- vapor-phase conversion of TiF4 to Ti(N(CH3)2)F3 by ligand exchange with SiH3N(CH3)2 (byproduct SiH3F): CCSD(T)//ωB97X-D3(BJ) (remark: not checked against measurements; its basis overbinds saddles with such heavy atoms, so the barrier is probably too low) activation enthalpy at 298 K relative to the separated reactants on the singlet surface -12.0 kJ mol⁻¹
- reaction of Rh(CH2CHCH2)3 with H2O2 to form Rh(CH2CHCH2)2(OOH) and CH3CHCH2 in the gas phase: r²SCAN-D4//ωB97X-D3(BJ) (remark: the same calculation in ωB97M-V missed its lab check on activation energies; the saddle lies below the separated products) activation enthalpy at 298 K relative to the separated reactants on the singlet surface 12.5 kJ mol⁻¹
- gas-phase reaction HCl + Si(NH2)3 → H + SiCl(NH2)3, second reactant: a molecular model of a K centre, which is a threefold Si with an unpaired electron; surface modeled: silicon nitride: PBE0-D3(BJ)//ωB97X-D3(BJ) (remark: not checked against measurements) enthalpic barrier at 298 K from infinitely separated reactants along the doublet reaction path 18.4 kJ mol⁻¹
- the gas-phase reaction AlCl2(NEt2) → AlHCl2 + EtN=CHMe: r²SCAN-D4//PBE0-D3(BJ) (remark: not checked against measurements; the saddle lies below the separated products) enthalpy of activation at 298 K (one step) 122.3 kJ mol⁻¹
- gas-phase reaction of Co(CO)2(NO) with NH3 giving the oxidative-addition product CoH(NH2)(CO)2(NO): PBE0-D3(BJ)//ωB97X-D3(BJ) (remark: the same calculation in ωB97M-V missed its lab check on activation energies; spin-contaminated) activation enthalpy at 298 K relative to the separated reactants on the singlet surface 139.1 kJ mol⁻¹
- gas-phase reaction GaMe2(OMe) → GaHMe2 + HCHO: ωB97M(2)//PBE0-D3(BJ) (remark: not checked against measurements; the saddle lies below the separated products) enthalpy of activation at 298 K (one step) 150.5 kJ mol⁻¹
- the gas-phase abstraction SiCl4 + SiH3 → SiCl3 + SiH3Cl: PBE0-D3(BJ)//ωB97X-D3(BJ) (remark: the same calculation in ωB97M-V missed its lab check on activation energies) enthalpic barrier at 298 K from infinitely separated reactants along the doublet reaction path 52.5 kJ mol⁻¹
- the gas-phase reaction Pt(Me-amd)2 + H2O → Pt(OH)(Me-amd) + HMe-amd, Me-amd: N,N'-dimethylacetamidinato: ωB97M-V//PBE0-D3(BJ) (remark: not checked against measurements; the saddle lies below the separated products; the barrier from the reactants' complex may be much higher) Δ‡H (one step, 298 K, from separated reactants) 66.5 kJ mol⁻¹, Δ‡G (one step, 298 K, 1 bar, from separated reactants) 112 kJ mol⁻¹, Δ‡G (one step, 500 K, 1 bar, from separated reactants) 143 kJ mol⁻¹, Δ‡G (one step, 700 K, 1 bar, from separated reactants) 172 kJ mol⁻¹
- gas-phase reaction Sn(OEt)2 → SnH(OEt) + MeCHO: CCSD(T)//PBE0-D3(BJ) (remark: not checked against measurements; the saddle lies below the separated products) enthalpy of activation at 298 K (one step) 129.0 kJ mol⁻¹
- gas-phase reaction AlH2(NHtBu) → AlH2(NH2) + Me2C=CH2: ωB97M(2)//PBE0-D3(BJ) (remark: not checked against measurements) enthalpy of activation at 298 K (one step) 315.6 kJ mol⁻¹
- the gas-phase reaction Ge(NiPr2)4 → GeH(NiPr2)3 + iPrN=CMe2: r²SCAN-D4//PBE0-D3(BJ) (remark: not checked against measurements) enthalpy of activation at 298 K (one step) 239.6 kJ mol⁻¹
- gas-phase oxidative addition Ru(C2H5)Cp(CO) + CH3CH2I → Ru(C2H5)2CpI(CO): PBE0-D3(BJ)//ωB97X-D3(BJ) (remark: the same calculation in ωB97M-V missed its lab check on activation energies; backside and radical paths weren't searched) activation enthalpy at 298 K relative to the separated reactants on the singlet surface 93.4 kJ mol⁻¹
- ligand-exchange pathway from SiHCl3 + SiH3N(CH3)2 to SiHCl2N(CH3)2 + SiH3Cl in the gas phase: PBE0-D3(BJ)//ωB97X-D3(BJ) (remark: not checked against measurements; part of the path wasn't followed, so the barrier may be higher) activation enthalpy at 298 K relative to the separated reactants on the singlet surface 41.5 kJ mol⁻¹
- gas-phase reaction Ti(OEt)4 + H2 → TiH(OEt)3 + EtOH: CCSD(T)//PBE0-D3(BJ) (remark: not checked against measurements; the saddle lies below the separated products) Δ‡H (one step, 298 K, from separated reactants) 139.3 kJ mol⁻¹
- gas-phase reaction Ir(MeCp)(chd) + NH3 → Ir(NH2)(chd) + MeCpH, chd: 1,3-cyclohexadiene: ωB97M-V//PBE0-D3(BJ) (remark: not checked against measurements; the saddle lies below the separated products; the barrier from the reactants' complex may be much higher) Δ‡H (one step, 298 K, from separated reactants) 175.3 kJ mol⁻¹, Δ‡G (one step, 298 K, 1 bar, from separated reactants) 222 kJ mol⁻¹, Δ‡G (one step, 500 K, 1 bar, from separated reactants) 255 kJ mol⁻¹, Δ‡G (one step, 700 K, 1 bar, from separated reactants) 287 kJ mol⁻¹
- gas-phase reaction SbH2(tBu) → SbH + isobutane: PBE0-D3(BJ) (remark: not checked against measurements; the products need a change of spin) enthalpy of activation at 298 K (one step) 172.2 kJ mol⁻¹, one-step activation entropy at 298 K and 1 bar 5 J/(mol K)
- gas-phase reaction SnMe3(OEt) → SnHMe3 + MeCHO: ωB97M-V//PBE0-D3(BJ) (remark: not checked against measurements) enthalpy of activation at 298 K (one step) 203.0 kJ mol⁻¹, ΔG‡ (298 K, 1 bar), one step 206 kJ mol⁻¹, ΔG‡ (500 K, 1 bar), one step 206 kJ mol⁻¹, ΔG‡ (700 K, 1 bar), one step 206 kJ mol⁻¹
- the gas-phase reaction Rh(acac)3 + HF → RhF(acac)2 + Hacac, acac: acetylacetonato: ωB97M(2)//PBE0-D3(BJ) (remark: not checked against measurements; the saddle lies below the separated products; the barrier from the reactants' complex may be much higher) Δ‡H (one step, 298 K, from separated reactants) 105.1 kJ mol⁻¹
- the gas-phase reaction SiH3(NHiPr) → SiH4 + HN=CMe2: PBE0-D3(BJ) (remark: not checked against measurements) enthalpy of activation at 298 K (one step) 289.1 kJ mol⁻¹, one-step activation entropy at 298 K and 1 bar -11 J/(mol K)
- gas-phase reaction Ni(CH2CHCH2)Cp → NiHCp + CH2CCH2: r²SCAN+rVV10//PBE0-D3(BJ) (remark: the same calculation in ωB97M-V missed its lab check on main-group barriers; the saddle lies below the separated products; a bond opens before this saddle, over an unknown barrier; the products need a change of spin) activation enthalpy at 298 K (one step) 130.7 kJ mol⁻¹
- gas-phase reaction ZrBr4 + H2S → ZrBr3(SH) + HBr: ωB97M-V//PBE0-D3(BJ) (remark: not checked against measurements; the barrier from the reactants' complex may be much higher) Δ‡H (one step, 298 K, from separated reactants) 68.0 kJ mol⁻¹, Δ‡G (one step, 298 K, 1 bar, from separated reactants) 107 kJ mol⁻¹, Δ‡G (one step, 500 K, 1 bar, from separated reactants) 134 kJ mol⁻¹, Δ‡G (one step, 700 K, 1 bar, from separated reactants) 161 kJ mol⁻¹
- reaction of MoOCl3 with HI to form MoOCl2I and HCl in the gas phase: PBE0-D3(BJ)//ωB97X-D3(BJ) (remark: the same calculation in ωB97M-V missed its lab check on activation energies; the saddle lies below the separated products) enthalpic barrier at 298 K from infinitely separated reactants along the doublet reaction path -19.1 kJ mol⁻¹
- the gas-phase reaction BCl2(NiPr2) → BHCl2 + iPrN=CMe2: ωB97M-V//PBE0-D3(BJ) (remark: not checked against measurements) enthalpy of activation at 298 K (one step) 203.7 kJ mol⁻¹, ΔG‡ (298 K, 1 bar), one step 203 kJ mol⁻¹, ΔG‡ (500 K, 1 bar), one step 202 kJ mol⁻¹, ΔG‡ (700 K, 1 bar), one step 201 kJ mol⁻¹
- gas-phase reaction TeEt2 + H2O → TeEt(OH) + C2H6: PBE0-D3(BJ) (remark: not checked against measurements; the barrier from the reactants' complex may be much higher) Δ‡H (one step, 298 K, from separated reactants) 248.4 kJ mol⁻¹, activation entropy ΔS‡ at 298 K and 1 bar, elementary step, referenced to the isolated reactants -147 J/(mol K)
- gas-phase reaction RuF3 + SiH4 → RuHF2 + SiH3F: ωB97M(2)//PBE0-D3(BJ) (remark: not checked against measurements; the reactants first form a complex; oxidative addition wasn't searched) Δ‡H (one step, 298 K, from separated reactants) -33.4 kJ mol⁻¹
- gas-phase reaction Mo(NEtMe)6 → Mo(NHMe)(NEtMe)5 + C2H4: ωB97M-V//PBE0-D3(BJ) (remark: not checked against measurements; spin-contaminated) enthalpy of activation at 298 K (one step) 262.9 kJ mol⁻¹, ΔG‡ (298 K, 1 bar), one step 262 kJ mol⁻¹, ΔG‡ (500 K, 1 bar), one step 261 kJ mol⁻¹, ΔG‡ (700 K, 1 bar), one step 259 kJ mol⁻¹
- gas-phase reaction InH3 → InH + H2: ωB97M(2)//PBE0-D3(BJ) (remark: not checked against measurements) enthalpy of activation at 298 K (one step) 232.1 kJ mol⁻¹
- the gas-phase reaction cyclo[C(CH3)CH2CH2CH2CH2CH] → cyclo[C(CH3)CHCH2CH2CHCH] + H2: r²SCAN-D4//PBE0-D3(BJ) (remark: the same calculation in ωB97M-V missed its lab check on main-group barriers) activation enthalpy at 298 K (one step) 234.5 kJ mol⁻¹
- the gas-phase reaction MoOCl4 + C6H5OH → MoO(OC6H5)Cl3 + HCl, second reactant: a molecular model of a phenolic hydroxyl; surface modeled: an oxidised carbon mask, or a resist: r²SCAN-D4//ωB97X-D3(BJ) (remark: not checked against measurements) activation enthalpy at 298 K relative to the separated reactants on the singlet surface -3.3 kJ mol⁻¹
- gas-phase reaction SiH3(nBu) → SiH4 + C4H8, C4H8: 1-butene: PBE0-D3(BJ) (remark: not checked against measurements) enthalpy of activation at 298 K (one step) 297.8 kJ mol⁻¹, one-step activation entropy at 298 K and 1 bar -12 J/(mol K)
- addition channel of the gas-phase MoO2Cl2 + SiH4 reaction leading to MoO(SiH3)(OH)Cl2: CCSD(T)//ωB97X-D3(BJ) (remark: not checked against measurements; its basis overbinds saddles with such heavy atoms, so the barrier is probably too low) activation enthalpy at 298 K relative to the separated reactants on the singlet surface 175.9 kJ mol⁻¹
- gas-phase oxidative addition Ru(PhEt) + NH3 → RuH(PhEt)(NH2), PhEt: ethylbenzene: ωB97M-V//ωB97X-D3(BJ) (ωB97X-V for some structures) (remark: this method missed its lab check on activation energies) activation enthalpy at 298 K relative to the separated reactants on the singlet surface 28.1 kJ mol⁻¹